Simulation summary

Cs₂HgP [R-3m, rhombohedral] | r²SCAN+rVV10 | net magnetic moment μ 0.0 μ_B/atom
Ba₂CuSb [Fm-3m, cubic] | HSE06 | computed smallest valence-to-conduction band separation at the same k-point 1.03 eV
CuGe12Si16P3 [P1] | r2SCAN | formation energy 0.0 eV per atom
Y₇NiB₁₃ [P-6, hexagonal] | r2SCAN | average volume per atom 13 A^3/atom
Li₃Nb₃Mo₄B₂₀ [Imm2, orthorhombic] | r2SCAN | net magnetic moment μ 0.0 μ_B/atom
Gd₃O₄ [C2/m, monoclinic] | r2SCAN | formation energy -3.5 eV per atom
Cu₃SiO₃ [P1, triclinic] | r2SCAN | net magnetic moment μ 0.0 μ_B/atom
YVS₃ [C2/m, monoclinic] | r²SCAN+rVV10 | average volume per atom 21 A^3/atom
BiScIrO₆ [P312, trigonal] | r²SCAN+rVV10 | mass per unit volume 7.81 g cm⁻³ | energy above the lowest-energy combination of other phases 42 meV per atom | cohesive energy 5.28 eV per atom
Co₂TiSi [Fm-3m, cubic], double counting: fixed, kelvin: 600 | r²SCAN+DMFT at 600 K with a fixed double counting | spectral weight on magnetic ions normalised to the total at the poorer edge of the DMFT energy gap, assigned 0 if there is no gap or a broad band sets it 0.00 %
CaBi₂SiO₆ [C2/c, monoclinic] | r2SCAN | net magnetic moment μ 0.0 μ_B/atom
InAlNbSe₅ [C2, monoclinic] | r²SCAN+rVV10 | computed smallest valence-to-conduction band separation at the same k-point 0.38 eV
Cu₂SnO₄ [I4₁/amd, tetragonal] | r²SCAN+U | largest atomic magnetic moment 0.71 μB | magnetic polarization J 0.00 T | lowest energy among non-FM spin configurations, referenced to FM -15 meV per magnetic atom
antifluorite rubidium telluride [Fm-3m, cubic] | r²SCAN+rVV10 | formation energy -1.2 eV per atom
MgB₄N₄ [P-3m1, trigonal] | r2SCAN | formation energy -0.9 eV per atom
BaCa2LaMnFeNb2O12 [Cc], (100) surface | r2SCAN | E_surf 0.9 J m⁻²
K3TlTi2Nb2Te8 [P-3m1] | r2SCAN | mass per unit volume 5.79 g cm⁻³ | energy above the lowest-energy combination of other phases 63 meV per atom | cohesive energy 3.63 eV per atom | Fermi-level density of states 0.04 per eV per atom
Cs₈In₆Si₇O₂₆ [P1, triclinic] | r²SCANh | computed VBM–CBM gap 3.0 eV
PdGa2O3 [P-1] | r2SCAN (remark: the magnetic order is undecided) | largest atomic magnetic moment 0.44 μB | magnetic polarization J 0.06 T | absolute value of the spin polarization at EF 59 % | lowest energy among non-FM spin configurations, referenced to FM 0.0 meV per magnetic atom
ScGa3N4 [Cm] | r2SCAN | computed VBM–CBM gap 1.9 eV
Mn₃Ga₂Si₄ [Cmcm, orthorhombic], double counting: fixed, bands: pbesol, kelvin: 600 | PBEsol+DMFT at 600 K with a fixed double counting | spectral weight on magnetic ions normalised to the total at the poorer edge of the DMFT energy gap, assigned 0 if there is no gap or a broad band sets it 0.00 %
ZnGa2SiN4 [P3m1] | r2SCAN | formation energy -0.6 eV per atom
ZnGa2TiO6 [Cm], no spin | r2SCAN | formation energy -2.4 eV per atom
K₃AsSe₂S₂ [Pnma, orthorhombic] | HSE06 | average volume per atom 31 A^3/atom